According to r2SCAN, AuSn (P21/m) has a density of states at the Fermi level with spin-orbit coupling of 0.41 per eV per atom.